First-principles data

With DFT (r2SCAN), we obtain for a (1 0 0)-oriented perovskite-type TmRh3B surface (outermost layer Rh2B, subsurface TmRh) a vacuum work function of 5.32 eV.